{"compound": "bare cubic TaN(100), distorted", "method": "rev-vdW-DF2", "remark": "a soft, vacancy-free slab, unlike the real crystal", "εd (surface-layer Ta, EF = 0) [eV]": 0.46}